Simulation summary

cesium nitrite (P3_121) by r2SCAN with HSE06 band edges (remark: only lower bounds) -> p type limit above valence band 2.86 eV, n type limit below conduction band 0.05 eV
wurtzite cadmium(II) sulfide (P6_3mc) by r2SCAN+rVV10 with HSE06 band edges -> p type limit above valence band -0.04 eV, n type limit below conduction band -0.81 eV
tin(II) monofluorophosphate (P2_1/c) by r2SCAN+rVV10 with HSE06 band edges -> p type limit above valence band 1.13 eV
Cu4Zr7S16 (R3m) by r2SCAN with HSE06 band edges (remark: only lower bounds) -> p type limit above valence band 1.03 eV, n type limit below conduction band -0.34 eV
Cd4Te3S (Pmm2) by r2SCAN+rVV10 with HSE06 band edges -> p type limit above valence band -0.22 eV, n type limit below conduction band -0.51 eV
wurtzite-stannite Ag2HgSnSe4 by r2SCAN+rVV10 with HSE06 band edges -> p type limit above valence band 0.17 eV, n type limit below conduction band -0.22 eV
Ho2Si4CN6 (P2_1/c) by r2SCAN with HSE06 band edges -> p type limit above valence band 1.63 eV, n type limit below conduction band 0.47 eV
KCuS (Pnma) by r2SCAN+rVV10 with HSE06 band edges (remark: only lower bounds) -> p type limit above valence band 0.53 eV, n type limit below conduction band 0.52 eV
Sr3Mg2Cu2As4 (P-3m1) by r2SCAN with HSE06 band edges -> p type limit above valence band -1.20 eV, n type limit below conduction band 0.58 eV
Cd2SnSiP4 (I-4) by r2SCAN with HSE06 band edges -> p type limit above valence band 0.30 eV, n type limit below conduction band 0.23 eV
CdZn3Se4 (P-43m) by r2SCAN with HSE06 band edges -> p type limit above valence band -0.33 eV, n type limit below conduction band -0.37 eV
Ga8As7P (F-43m) by r2SCAN with HSE06 band edges -> p type limit above valence band -0.78 eV, n type limit below conduction band -0.21 eV